We ran r2SCAN meta-GGA on cubic Y3MgC (space group #221) and found that its max. atomic moment is 0.22 μB, its saturation magnetization is 0.10 T and its Fermi-level spin polarization magnitude is 55 %.